First-principles data

Task: estimate the DFT-PBEsol result for MgZnO<sub>2</sub> (magnesium zinc oxide) (P3m1) (+1% equibiaxial strain in (0001)).
Answer: strain along the (0001) plane normal -1.203 %